Calculated properties

formula & space group & theory & result \\
\hline
SrIrPdSi$_{2}$ & I$\bar{4}$m2 & r²SCAN & per-atom electron population of the occupied Ir(5d) states 8.2; centre of gravity of the occupied Ir 5d states with respect to the Fermi energy -3.41 eV; per-atom electron population of the occupied Pd(4d) states 9.3; centre of gravity of the occupied Pd 4d states with respect to the Fermi energy -4.33 eV; per-atom electron population of the occupied Si(3p) states 3.0; centre of gravity of the occupied Si 3p states with respect to the Fermi energy -3.80 eV \\
Sc$_{3}$VO$_{7}$ & C222$_{1}$ & r2SCAN shifted to the HSE06 gap & energy at which direct absorption first reaches 1 per micrometre 3.13 eV; computed absorption onset relative to the band gap 0.23 eV; energy at which direct absorption first reaches 10 per micrometre 3.44 eV; α$_{direct}$ at λ = 589 nm 0.00 per μm; ideal solar cell efficiency for a 0.5 μm thick absorber with direct absorption only 3.3 % \\
RbTlSnF$_{6}$ & P$\bar{3}$1c & r²SCAN & effective mass of conduction electrons within the a–b plane 1.9 mₑ; m$_{e}$* along c 0.35 mₑ \\
Ca2Pd4Sn3As & P-4m2 & r²SCAN & Ca 3d partial density of states at the Fermi level per eV per Ca atom 0.33; Pd 4d partial density of states at the Fermi level per eV per Pd atom 0.27; Sn 5s partial density of states at the Fermi level per eV per Sn atom 0.071; Sn 5p partial density of states at the Fermi level per eV per Sn atom 0.58; As 4s partial density of states at the Fermi level per eV per As atom 0.093; As 4p partial density of states at the Fermi level per eV per As atom 0.39 \\
WFePd4 & P4/mmm & r²SCAN & absolute local spin moment on Fe including SOC 3.36 Bohr magnetons \\
LiIrPbH$_{6}$ & F$\bar{4}$3m & r²SCAN & CBM effective mass 0.49 mₑ \\
SrLu$_{2}$S$_{4}$ & Pnma & r2SCAN + spin-orbit coupling & valence-band spin splitting Δ$_{v}$ 0.00 meV; coefficient α of the SOC-induced valence-band spin splitting 0.00 eV Å; conduction-band spin splitting 0.00 meV; conduction band spin splitting parameter α$_{c}$ 0.00 eV Å \\
Sc$_{2}$MnPtC & P4/mmm & r²SCAN & unscreened Drude plasma energy 4.09 eV; energy of the lowest-lying plasmon 8.95 eV; absorptance averaged over the solar spectrum in the opaque limit 46 %; luminous transmittance of a 10 nm thick film 38 %; absorptive part ε$_{2}$ of the interband dielectric function averaged from 800 to 2500 nm 28 \\
La$_{3}$Zn$_{4}$Ge$_{2}$ & C2/m & r²SCAN & ħω_p 2.19 eV; Fermi-surface rms average of v$_{F}$ 3.32 ×10⁵ m/s; interconnect figure of merit ρλ 36.0 ×10⁻¹⁶ Ω m²; lowest Drude plasma frequency 1.66 eV; largest principal value of ω$_{p}$ 2.70 eV; ρ × λ (best axis) 24.1 ×10⁻¹⁶ Ω m² \\
Y3Ag3HfSe8 & R-3m & r2SCAN+rVV10 shifted to the HSE06 gap & long-wavelength refractive index 2.72; electronic contribution to the dielectric constant 7.42; refractive index at a wavelength of 589 nm 3.02; zero-frequency electronic birefringence Δn(0) 0.113; birefringence value (Δn) at λ = 589 nm 0.181; energy at which direct absorption first reaches 1 per micrometre 2.53 eV \\
V2Pd6Zn & Fmmm & r2SCAN + spin-orbit coupling & MCA constant 0.095 MJ/m³; anisotropy energy E$_{ani}$ 0.039 meV per magnetic atom \\
Sr$_{3}$YTe$_{4}$ & Cmmm & r2SCAN+rVV10 & ħω_p 2.97 eV; Fermi-surface rms average of v$_{F}$ 6.30 ×10⁵ m/s; interconnect figure of merit ρλ 35.8 ×10⁻¹⁶ Ω m²; lowest Drude plasma frequency 2.82 eV; largest principal value of ω$_{p}$ 3.21 eV; ρ × λ (best axis) 31.8 ×10⁻¹⁶ Ω m² \\